First-principles data

Crystal & Case & Method & Wiberg bond index (WBI) of the Pt–O(alcohol) bond to the ligand & Pt–N(amine) Wiberg bond index & Lowest Wiberg index between platinum and a hydroxo ligand & Maximum platinum–hydroxide bond order (Wiberg) & WBI(Pt–OH₂) \\
\hline
[Pt(C$_2$H$_6$NO)(OH)$_3$(H$_2$O)] in water & octahedral, singlet, ligand bound by 1 alcohol O and 1 amine N; ligand, in any protonation state: ethanolamine & ωB97M-V/SMD//B3LYP-D4 with no outer waters & 0.60 & 0.41 & 0.45 & 0.48 & 0.27 \\